{"compound": "CoCuSn6", "space_group": "R-3", "method": "DFT-PBEsol", "unit-cell parameter a [Å]": 6.063, "cell parameter along the c axis [Å]": 17.01, "mass density [g/cc]": 7.679, "average nearest-neighbor distance ⟨d_NN⟩ [Å]": 2.500, "min. internuclear distance [Å]": 2.484}
{"compound": "L12 Rh₃Nb", "system": "Sn replacing Nb, 25% Sn doping", "method": "SOGGA11", "density of states N(E) averaged over approximately E_F ± 0.4 eV [states/eV per atom]": 0.738}
{"compound": "Si₂CSn", "space_group": "Ama2, no. 40", "method": "r²SCAN+SOC", "density of states N(E) averaged over approximately E_F ± 0.4 eV [states/eV per atom]": 0.299}
{"compound": "Y4ZnN3", "space_group": "P63/mmc", "system": "neutral N interstitial, 48-atom cell, from the pure elements", "method": "DFT (r2SCAN)", "formation energy E_f [eV]": -1.17}
{"compound": "Cu₅AuPt₆", "space_group": "Immm, no. 71", "system": "(001)-oriented surface, 11.6 Å thick", "method": "hybrid DFT (HSE06)", "E_vac − E_F [eV]": 5.26}
{"compound": "HgSr₂P₂", "space_group": "Cmc2₁, no. 36", "system": "neutral missing Sr atom (5-fold site), calculated in a cell of 30 atoms", "method": "DFT (r2SCAN)", "remark": "doubtful: the result may have an error that comes from the set-up or the analysis", "average outward movement of the atoms coordinating the defect site [Å]": 0.098}
{"compound": "Sn₆Ge₇Si₃", "space_group": "Pm, no. 6", "system": "neutral antisite Ge on the Si sublattice (site 2 of 3), 32-atom supercell, referenced to the pure elements", "method": "hybrid DFT (HSE06)", "remark": "doubtful: it includes the strain energy of another functional's geometry", "formation energy E_f [eV]": -0.14}
{"compound": "Al₄Fe₂Sc", "space_group": "I4/mmm, no. 139", "system": "neutral missing Sc atom, 28-atom supercell, referenced to the pure elements", "method": "hybrid DFT (HSE06)", "remark": "doubtful: it includes the strain energy of another functional's geometry", "formation energy E_f [eV]": 0.82}